{"formula": "unpassivated GaAs(110) surface", "case": "etch step *Ga + *AsH2 + HF(g) → *Ga-F + AsH3(g) (HF turning AsH2 into AsH3; once the site has reacted with 2 HF), simulation cell of 1.35 nm²", "xc": "r²SCAN+rVV10", "remark": "its k-points omit Γ, so the gap may be too wide", "E_LUMO − E_vac of the slab (after the step, any gaseous product desorbed) [eV]": -4.29}
{"formula": "hydrogen-terminated germanium (111) with one Ge-H bond per top-layer atom", "case": "etch step (*Ge)SiH2Cl + HCl(g) → *GeH + SiH2Cl2(g) (HCl breaking the last Si-Ge back bond), simulation cell of 1.25 nm²", "xc": "r²SCAN+rVV10", "remark": "its k-points omit Γ, so the gap may be too wide", "E_LUMO − E_vac of the slab (after the step, any gaseous product desorbed) [eV]": -3.20}
{"formula": "H/Si(001)-(2×1) surface subjected to −3.0% in-plane biaxial strain", "case": "neutral N atom on Si's site, in-plane supercell area of 2.22 nm²", "xc": "r²SCAN+rVV10", "remark": "includes a rearrangement of the surface; its k-points omit Γ, so the gap may be too wide", "lowest unoccupied level of the slab (with N in the ninth atomic layer, relative to vacuum) [eV]": -3.97}
{"formula": "hydroxylated monoclinic HfO₂ (001) with a bridging OH density of 7.6 nm⁻²", "case": "reaction O-Zr(C5H5)(NMe2)2* + H2O → O-Zr(C5H5)(NMe2)(OH)* + HNMe2 (co-reactant's ligand exchange; following O-H* + ZrCp(NMe2)3 → O-Zr(C5H5)(NMe2)2* + HNMe2; the grafted Zr is bonded to two O and one OH of the surface), in-plane supercell area of 1.06 nm²", "xc": "HSE06-D3(BJ)//r²SCAN+rVV10", "vacuum-referenced LUMO level of the slab after the step and desorption of any gaseous product [eV]": -1.82}
{"formula": "(0001) surface of α-Al₂O₃, hydroxylated with 15.3 bridging OH per nm²", "case": "reaction O-H* + (O)2GaEt* → (O)3Ga* + C2H6 (later ligand exchange; following O-H* + GaEt3 → O-GaEt2* + C2H6 and then O-H* + O-GaEt2* → (O)2GaEt* + C2H6; the grafted Ga is bonded to two O and one OH of the surface), in-plane supercell area of 1.37 nm²", "xc": "HSE06-D3(BJ)//r²SCAN+rVV10", "vacuum-referenced LUMO level of the slab after the step and desorption of any gaseous product [eV]": -0.73}
{"formula": "hydroxylated monoclinic ZrO2(-111), with 4.5 bridging OH per nm²", "case": "reaction O-H* + HfCp(NMe2)3 → O-Hf(C5H5)(NMe2)2* + HNMe2 (first ligand exchange), 1.33 nm² cell", "xc": "HSE06-D3(BJ)//r²SCAN+rVV10", "vacuum-referenced LUMO level of the slab after the step and desorption of any gaseous product [eV]": -1.73}
{"formula": "hydrogen-terminated silicon (110) with one Si-H bond per top-layer atom", "case": "etch step (*Si)(*SiH)2Si• + COF2(g) → (*Si)(*SiH)2SiF + COF(g) (the dangling bond taking F from COF2), simulation cell of 1.25 nm²", "xc": "r²SCAN+rVV10", "remark": "its k-points omit Γ, so the gap may be too wide", "E_LUMO − E_vac of the slab (after the step, any gaseous product desorbed) [eV]": -3.37}
{"formula": "amorphous SiO₂ surface with 1.4 free OH/nm²", "case": "etch step (*O)3Si(OH) + H2O(g) + H2O(g) → (*O)2Si(OH)2 + *OH + H2O(g) (H2O breaking the Si-O back bond, with a second H2O as the proton's relay), at the Si atom initially coordinated to four O atoms at 1.62, 1.63, 1.65 and 1.66 Å, breaking the 1.66 Å bond, 1.45 nm² supercell", "xc": "HSE06-D3(BJ)//r²SCAN+rVV10", "remark": "one patch of a glass that a learned potential made; one site of one small amorphous model; the surface is metastable, as it has a lower form", "E_LUMO − E_vac of the slab (after the step, any gaseous product desorbed) [eV]": -1.87}